DFT results

Cd2Cl6Zn, freestanding sheet
functional: DFT-PBEsol
E_vac − E_CBM: 4.03 eV

S2Se2SnZr, freestanding sheet, isotropic in-plane strain of -0.5%
functional: DFT-r2SCAN
E_vac − E_CBM: 6.20 eV

ZrSnS4, sheet, +0.8% uniaxial strain in its plane, at right angles to a shortest lattice vector
functional: DFT-r2SCAN
E_vac − E_CBM: 6.28 eV

InSe, freestanding sheet, isotropic in-plane strain of -0.75%
functional: PW91
E_vac − E_CBM: 4.22 eV

BN, freestanding sheet
functional: DFT-PBE
E_vac − E_CBM: 1.25 eV

GeO, freestanding sheet
functional: DFT-HSE06
E_vac − E_CBM: 2.91 eV

MoS2, freestanding sheet, constrained to the MoSe2 lattice
functional: DFT-PBE
E_vac − E_CBM: 4.93 eV

ordered CdS0.5Se0.5, freestanding sheet
functional: DFT-r2SCAN
remark: doubtful
E_vac − E_CBM: 4.57 eV

Bi2S3, freestanding sheet
functional: DFT-PBEsol
E_vac − E_CBM: 4.46 eV

CdMoO6Se, freestanding sheet, isotropic in-plane strain of -1.5%
functional: DFT-r2SCAN
E_vac − E_CBM: 5.10 eV

GaTe, freestanding sheet, uniaxial strain εyy = +1%, y in-plane and ⊥ shortest lattice vector
functional: DFT-PBEsol
E_vac − E_CBM: 3.59 eV

W2S3Te, sheet
functional: RPBE
remark: doubtful
E_vac − E_CBM: 3.25 eV

ordered GaTe0.5Se0.5, freestanding sheet
functional: DFT-PBE
remark: doubtful
E_vac − E_CBM: 3.97 eV

PtSe2, sheet
functional: DFT-PBEsol
E_vac − E_CBM: 4.35 eV

CdBr2, sheet
functional: DFT (LDA)
E_vac − E_CBM: 4.11 eV

ordered WS0.5Se1.5, freestanding sheet, uniaxial strain εyy = +2%, y in-plane and ⊥ shortest lattice vector
functional: PW91
remark: doubtful
E_vac − E_CBM: 3.71 eV

SSeZr, freestanding sheet, constrained to the PtSSe lattice
functional: DFT-PBEsol
E_vac − E_CBM: 5.29 eV

ordered Mg0.5Zn0.5Cl2, freestanding sheet
functional: DFT-PBEsol
E_vac − E_CBM: 3.52 eV

AsGaSe2Te, freestanding sheet
functional: RPBE
remark: doubtful
E_vac − E_CBM: 4.73 eV

IIn, freestanding sheet, isotropic in-plane strain of +0.8%
functional: DFT-PBEsol
E_vac − E_CBM: 2.85 eV

Cl4GaLi, freestanding sheet
functional: PBE+D3(BJ)
E_vac − E_CBM: 4.57 eV

Br6CdSn, freestanding sheet
functional: DFT-PBE
E_vac − E_CBM: 5.19 eV

SeSn, freestanding sheet
functional: DFT (LDA)
E_vac − E_CBM: 3.63 eV

BiTe3V, freestanding sheet
functional: r2SCAN+D3(BJ)
remark: doubtful
E_vac − E_CBM: 4.62 eV